DFT results

| Compound | Space group | System | Theory | Remark | Surface energy γ [J m-2] |
|---|---|---|---|---|---|
| Br4 Hg1 Tl2 | C2/m | (001) surface plane, t_film = 14.8 Å | LDA | doubtful: it includes the strain energy of another functional's geometry | 0.12 |
| In5 N1 P2 Sb2 | R3m | (11-20) surface plane, t_film = 4.2 Å | PET-OMat-S (machine-learned potential) | - | 0.21 |
| Al1 Fe2 Mo1 | Fm-3m | (110) surface plane, t_film = 8.2 Å | PET-OMat-S (machine-learned potential) | not the ground state | 2.21 |
| Pt1 Se1 Te1 | C2/m | (010) surface plane, t_film = 4.0 Å | PET-OMat-S (machine-learned potential) | - | 0.43 |
| As1 La1 Pd1 | P63/mmc | (11-20) surface plane, t_film = 8.7 Å | PET-OMAD-S (machine-learned potential) | - | 1.12 |
| Ir6 Nb7 | R-3m | (10-11) surface plane, t_film = 13.4 Å | r2SCAN | - | 2.80 |
| Al12 Cr1 | Im-3 | (001) surface plane, t_film = 3.7 Å | MACE-MPA-0 (machine-learned potential) | - | 1.12 |
| Rb4KH5 | R-3m | (11-20) surface, 4.1 Å film | HISS | doubtful: it includes the strain energy of another functional's geometry | 0.24 |